Simulation summary

Q: What does DFT (r2SCAN) give for Sc6InAl3 (space group P21/m)?
A: The average Bader charge of Sc is 1.21 e, the average Bader charge of In is -1.88 e and the average Bader charge of Al is -1.80 e.